Computed values

crystal; symmetry; theory; result
BiCuGe2O6; C2/c; DFT-r2SCAN; "m* of holes at 8° from the c-axis 9.6 m0; b-axis hole mass m_h,b 28 m0; effective mass of holes at 8° to the bc-plane normal 29 m0"
C24H23BrO3; P1, No. 1; r2SCAN+rVV10; "b-axis hole mass m_h,b 4.8 m0; effective mass of holes at 9° to the bc-plane normal 8.0 m0"
As1 H1 Rb4; C2/c, No. 15; r2SCAN+rVV10; "b-axis hole mass m_h,b 2.2 m0; hole effective mass m_h* at 11° from the (001) normal 3.9 m0; hole eff. mass (11° from a) 7.5 m0"
MnBr2·2H2O; C2/m, No. 12; r2SCAN+U+rVV10; "m* of holes at 2° from the c-axis 1.5 m0; effective mass of holes at 2° to the bc-plane normal 2.2 m0"
Rb2UI4Br2; C2/m; r2SCAN+U; "hole effective mass at 9° from [101] 3.8 m0; hole effective mass at 28° from [10−1] 4.7 m0; b-axis hole mass m_h,b 5.6 m0"
Mg2ZnO3; P-3m1; DFT-r2SCAN; "m_h (∥ ab) 2.1 m0; hole mass parallel to the c-axis 6.0 m0"
SrScPO; Pmc21; DFT-r2SCAN; "b-axis hole mass m_h,b 0.56 m0; hole eff. mass (a direction) 0.78 m0; hole mass parallel to the c-axis 0.82 m0"
C20H15N3O; P-1, No. 2; r2SCAN+rVV10; "hole effective mass at 23° from [1−1−1] 18 m0; hole effective mass at 22° from [101] 29 m0; hole effective mass at 19° from [11−1] 37 m0"
Hg2Mn3O8; C2/m; r2SCAN+U; "hole eff. mass (7° from a) 4.3 m0; b-axis hole mass m_h,b 4.5 m0; hole effective mass m_h* at 7° from the (001) normal 11 m0"
Au1 Nb1 S3; P2_1/m, No. 11; r2SCAN+rVV10; "b-axis hole mass m_h,b 0.11 m0; hole eff. mass (6° from a) 1.9 m0; hole effective mass m_h* at 6° from the (001) normal 6.1 m0"
Cl2 Se2 U1; C2/m, No. 12; r2SCAN+rVV10; effective mass of holes at 2° to the bc-plane normal 48 m0
S2 Se2 Si1 Sr2; P2_1/m, No. 11; r2SCAN+rVV10; "b-axis hole mass m_h,b 0.22 m0; hole eff. mass (7° from a) 7.0 m0; hole effective mass m_h* at 7° from the (001) normal 21 m0"
CePaO4; R-3m; DFT-r2SCAN; m_h (∥ ab) 16 m0
Cl2 Cr1 O2; P2_1, No. 4; r2SCAN+rVV10; "b-axis hole mass m_h,b 4.0 m0; effective mass of holes at 4° to the bc-plane normal 17 m0; m* of holes at 4° from the c-axis 30 m0"
Ca3 Cd2 O5; C2/m, No. 12; DFT-r2SCAN; "b-axis hole mass m_h,b 0.68 m0; hole effective mass at 12° from [101] 16 m0"
BaSrTi2N4; P4mm; DFT-r2SCAN; "m_h (∥ ab) 0.72 m0; hole mass parallel to the c-axis 8.2 m0"
F6 Pd1 Rb1 Rh1; Imma, No. 74; DFT-r2SCAN; "hole eff. mass (a direction) 3.4 m0; hole mass parallel to the c-axis 14 m0; b-axis hole mass m_h,b 28 m0"
Ba2 Np1 S4; Pbam, No. 55; r2SCAN+rVV10; "hole eff. mass (a direction) 2.9 m0; hole mass parallel to the c-axis 34 m0"
Np1 S6 Sr2 Zr1; P2_1/c, No. 14; r2SCAN+rVV10; "effective mass of holes at 21° to the bc-plane normal 1.9 m0; b-axis hole mass m_h,b 2.2 m0"
Na2MgMnCl6; R3; r2SCAN+U; m_h (∥ ab) 31 m0
Ba1 K5 Nb1 P4; Cc, No. 9; r2SCAN+rVV10; "hole effective mass at 15° from [101] 3.0 m0; b-axis hole mass m_h,b 3.6 m0; hole effective mass along [10−1] 6.2 m0"
Ba1 O5 Tm2 Zn1; Pnma, No. 62; DFT-r2SCAN; "b-axis hole mass m_h,b 0.58 m0; hole eff. mass (a direction) 1.0 m0; hole mass parallel to the c-axis 12 m0"
F6 Li1 Mg1 Tl1; P4_2nm, No. 102; DFT-r2SCAN; m_h (∥ ab) 1.9 m0
Fe2 K1 O6; P-1, No. 2; r2SCAN+U; "hole eff. mass (6° from a) 5.8 m0; hole effective mass at 20° from [011] 11 m0; hole effective mass at 4° from [01−1] 20 m0"
RaAu2O4; I41/a; DFT-r2SCAN; "m_h (∥ ab) 4.6 m0; hole mass parallel to the c-axis 3.8 m0"
CaAtF; P4/nmm; r2SCAN+rVV10; m_h (∥ ab) 0.45 m0
C14H10BrN3; Cc, No. 9; r2SCAN+rVV10; "hole eff. mass (a direction) 1.4 m0; hole mass parallel to the c-axis 47 m0"
As1 O6 Rb1 Ru1; P312, No. 149; DFT-r2SCAN; "m_h (∥ ab) 1.5 m0; hole mass parallel to the c-axis 22 m0"
Fe1 O5 Pa1 Tl1; P-1, No. 2; r2SCAN+U; "b-axis hole mass m_h,b 2.4 m0; effective mass of holes at 10° to the bc-plane normal 16 m0; hole effective mass m_h* at 10° from the (001) normal 42 m0"
Ga2 S4 Sb1; I4/m, No. 87; r2SCAN+rVV10; "m_h (∥ ab) 3.3 m0; hole mass parallel to the c-axis 2.5 m0"
digallium pentatelluride (Ga2Te5); I4/m, No. 87; r2SCAN+rVV10; "m_h (∥ ab) 0.35 m0; hole mass parallel to the c-axis 2.3 m0"
Ba1 H8 Mg2 Os1; P4_2/mmc, No. 131; DFT-r2SCAN; "m_h (∥ ab) 3.1 m0; hole mass parallel to the c-axis 3.6 m0"